Calculations on trigonal Au₂SnSTe₂ in P3m1, #156 (in the In₂SnSTe₂ lattice) with r²SCAN (remark: doubtful: this method may have relaxed the cell to another structure than the given one; without LO-TO splitting) yield a highest-frequency Γ mode without LO–TO splitting of 192 cm^-1.